DFT results

Formula	Symmetry	Theory	Remark	E_mix (ref. Sr2GaGeN and Sr2GaSiN, both P21/m) [meV atom⁻¹]
Sr4Ga2SiGeN2	#6	PBEsol+D3(BJ)	doubtful: it includes the strain energy of another functional's geometry	0.021